With DFT-r2SCAN, we obtain for NaCeBe2H8 in R-3, no. 148 a quadrupole coupling size (Be) of 0.576 MHz and a highest NQR line (Be) of 0.288 MHz.

Calculations on ScNb2Mn3 in P4/mmm with DFT-r2SCAN yield a quadrupole coupling size (Nb) of 31.5 MHz and a highest NQR line (Nb) of 5.25 MHz.

With DFT-r2SCAN, we obtain for ThAl3 in P63/mmc, no. 194 a quadrupole coupling size (Al) of 1.59 MHz and a highest NQR line (Al) of 0.464 MHz.

Calculations on MgScNpO6 in P-31c, no. 163 with DFT-r2SCAN yield a quadrupole coupling size (O) of 2.20 MHz and a highest NQR line (O) of 0.626 MHz.

With DFT-r2SCAN, we obtain for LuCuSi in P63/mmc, no. 194 a quadrupole coupling size (Cu) of 34.4 MHz, a highest NQR line (Cu) of 17.2 MHz, a field gradient Vzz (Si) of 0.79 ×10²¹ V/m² and a field gradient's asymmetry (Si) of 0.00.

With DFT-r2SCAN, we obtain for Ca3MgIn in Cmcm, no. 63 a quadrupole coupling size (In) of 40.9 MHz and a highest NQR line (In) of 6.81 MHz.

Calculations on La2MgPd3Ge4 in P-4m2, no. 115 with DFT-r2SCAN yield a quadrupole coupling size (Mg) of 2.38 MHz and a highest NQR line (Mg) of 0.713 MHz.

With r²SCAN+rVV10, we obtain for Tl3Re2NBr10 in I4/mmm, no. 139 a quadrupole coupling size (N) of 2.68 MHz and a highest NQR line (N) of 2.01 MHz.

With DFT-r2SCAN, we obtain for Ca2MgAl2 in Immm, no. 71 a quadrupole coupling size (Mg) of 8.89 MHz, a highest NQR line (Mg) of 2.66 MHz, a field gradient Vzz (Al) of -1.15 ×10²¹ V/m², a field gradient's asymmetry (Al) of 0.84, a quadrupole coupling size (Al) of 4.09 MHz and a highest NQR line (Al) of 1.11 MHz.

Calculations on GdTc3O12 in R3c with DFT-r2SCAN yield a quadrupole coupling size (Tc) of 8.31 MHz and a highest NQR line (Tc) of 1.27 MHz.

Calculations on VPdAu in C2/c with DFT-r2SCAN yield a quadrupole coupling size (Pd) of 52.2 MHz and a highest NQR line (Pd) of 14.3 MHz.

With DFT-r2SCAN, we obtain for LaAuGa2Al in Imm2, no. 44 a quadrupole coupling size (Al) of 9.30 MHz and a highest NQR line (Al) of 2.59 MHz.

Calculations on KCrF4 in Cmcm, no. 63 with r²SCAN+U yield a quadrupole coupling size (Cr) of 22.7 MHz and a highest NQR line (Cr) of 11.3 MHz.

With r²SCAN+rVV10, we obtain for CsNaBa2I6 in R3, no. 146 a quadrupole coupling size (Na) of 0.091 MHz and a highest NQR line (Na) of 0.045 MHz.

With DFT-r2SCAN, we obtain for CaPt5Ga2 in Immm, no. 71 a quadrupole coupling size (Ga) of 28.5 MHz and a highest NQR line (Ga) of 16.2 MHz.

Calculations on copper(II) tetrachlorogallate in P21/c, no. 14 with r²SCAN+U+rVV10 yield a quadrupole coupling size (Ga) of 30.4 MHz and a highest NQR line (Ga) of 17.1 MHz.